DFT results

r2SCAN+rVV10 with HSE06 band edges run on LaGaO3(010) with a Pd(001) overlayer finished: φ_Bn = 3.44 eV
r2SCAN with HSE06 band edges run on Sr/InAs(001) metal-semiconductor junction (remark: this method failed a lab check: a barrier's change between two contacts on one III–V crystal; this method failed a lab check: a barrier's change between two nitrides or other such compounds on Si or Ge) finished: φ_Bn = -0.777 eV, φ_Bp = 1.03 eV